Calculated properties

WC run on HgAl₄Sb₄S in R3m, no. 160 finished: directional harmonic mean hole mass ⟨1/m_h*⟩⁻¹ = 0.174 m_e
r²SCAN+rVV10 run on IrPO4 in I41md finished: directional harmonic mean hole mass ⟨1/m_h*⟩⁻¹ = 1.916 m_e
DFT-PBEsol run on YScIn2N4 in R-3m finished: directional harmonic mean hole mass ⟨1/m_h*⟩⁻¹ = 0.609 m_e, G_Hill = 95.73 GPa, E_Hill = 244.6 GPa, C11 = 351.3 GPa, C12 = 114.1 GPa
DFT-PBEsol run on Cs₂K₂ZnAs₂ in R3̄m, no. 166 finished: directional harmonic mean hole mass ⟨1/m_h*⟩⁻¹ = 1.563 m_e, G_Hill = 7.25 GPa, E_Hill = 18.52 GPa, C11 = 24.65 GPa, C12 = 10.29 GPa